Computed values

compound & space group & case & functional & residual resistivity ρ0 [μΩ·cm] & residual resistivity per unit defect concentration [μΩ cm per % of sites] \\
\hline
Ru & P63/mmc & Ta randomly substituted for Ru, c = 6.2/100 per lattice site, no phonons, direction-averaged & r²SCAN + Kubo-Greenwood on PBEsol geometries & 18.7 & 3.0 \\